According to our DFT code (PBEsol), GaAs: GaAs with 1 As, 1 Zn and 1 H added, and 2 Ga removed, in charge state −2, structure e239ca has an energy change from the start of -0.65 eV.
At the VASP (PBEsol with hybrid band edges) level, ZnTe (dopant: P, doping density: 10^17.65/cm³, growth: 400 °C at anion share 0.5) shows a log₁₀ of the hole density in cm⁻³ of 17.56, an acceptor level above the valence band maximum of 0.0447 eV, a log10 of the compensating charge density in e/cm³ of 12.42 and a solute supersaturation Δμ of 0.210 eV.